According to r2SCAN+rVV10, the reaction [C5H7N2]* + Mo(CO)6 → [C5H7N2]Mo(CO)5* + CO at a full inhibitor layer of 1,3-dimethylimidazol-2-ylidene (bound by IMe → C5H7N2* + ½ H2; 3.4 per nm²) on bare TiN(100) (1.78 nm² cell) (remark: not checked against measurements; from a constrained structure, not a true saddle; its electronic state is in doubt; the adsorbed precursor is ionized, so this holds only at about one per cell) has an ETS − EIS, with the adsorbed state as initial state (IS) of 3.35 eV.